First-principles data

CsCl-type RuAl, tungsten atom occupying an aluminum lattice site (W_Al), 1 out of 16 by r2SCAN+SOC → density of states within about 0.4 eV of the Fermi level 0.668 states/eV per atom
In3Te2S2 (P-1) by GGA-PBEsol → density of states within about 0.4 eV of the Fermi level 0.253 states/eV per atom
orthorhombic Ga5N3Se3 (#25) by HSE → density of states within about 0.4 eV of the Fermi level 0.036 states/eV per atom
tetragonal SrScAs (#139), barium atom occupying a strontium lattice site (Ba_Sr), 1 out of 10 by r²SCAN → density of states within about 0.4 eV of the Fermi level 0.979 states/eV per atom
rhombohedral Zr3NbO (#166), nitrogen atom occupying an oxygen lattice site (N_O), 1 out of 7 by r²SCAN → density of states within about 0.4 eV of the Fermi level 0.697 states/eV per atom
tetragonal MgHf2Ga9 (#123), neutral hafnium vacancy (V_Hf), 24-atom supercell by EV93 → density of states within about 0.4 eV of the Fermi level 0.394 states/eV per atom
tetragonal LaFeRuGe2 (#119), neutral ruthenium vacancy (V_Ru), 25-atom supercell by GGA-PBEsol → density of states within about 0.4 eV of the Fermi level 0.814 states/eV per atom, spin polarisation near the Fermi level -17.47 %, net spin moment of the cell 2.015 μB, largest spin moment on one atom 0.667 μB
monoclinic Sn5Ge4Si3 (#8), bismuth atom occupying a tin lattice site (Bi_Sn) (next to 1 Ge and 3 Sn), 1 out of 15 by HSE → density of states within about 0.4 eV of the Fermi level 0.177 states/eV per atom
triclinic HfW3C4 (#2), zirconium atom occupying a tungsten lattice site (Zr_W) (site 2 of 2), 1 out of 12 by r²SCAN (remark: doubtful: the cells may differ in a second way, such as a distortion that only some of them made, so their differences needn't come from the stated change) → density of states within about 0.4 eV of the Fermi level 0.277 states/eV per atom
hexagonal TaCo6Al (#187) by AM05 → density of states within about 0.4 eV of the Fermi level 1.302 states/eV per atom, spin polarisation near the Fermi level -48.33 %, largest spin moment on one atom 1.041 μB
YbPtSb (F-43m), neutral Yb interstitial, 24-atom cell by r²SCAN → density of states within about 0.4 eV of the Fermi level 5.615 states/eV per atom
monoclinic Co5Pt7 (#8) by HSE → density of states within about 0.4 eV of the Fermi level 0.354 states/eV per atom, spin polarisation near the Fermi level -15.36 %, largest spin moment on one atom 2.434 μB